formula, symmetry, system, functional, remark, result
orthorhombic Si2ON2, Cmc2_1, C dopant on an O site, r²SCAN with HSE06 band edges, -, transition level above valence band (-1/-2) 4.96 eV; transition level below conduction band (-1/-2) 1.64 eV
wurtzite ZnO, -, "Fe interstitial migration, q = +2, unpaired electrons: 4", hybrid DFT (HSE06), this method missed its lab check, migration barrier (within the (0 0 1) plane) 0.49 eV
baddeleyite (ZrO2), -, Mg–Sc complex (Mg_Zr–Sc_Zr), DFT (r2SCAN), -, metastable transition level above valence band (-1/-2) 0.98 eV; metastable transition level above valence band (-2/-3) 0.69 eV
orthorhombic ordered Cd0.25Zn0.75Se(001) slab, Amm2, "half a plane of Zn termination above 2 Se and, on the other side, half a plane of Zn termination above Se", r²SCAN+rVV10, -, mean surface energy 0.63 J/m²; mean tensile surface stress averaged over directions -0.1 N/m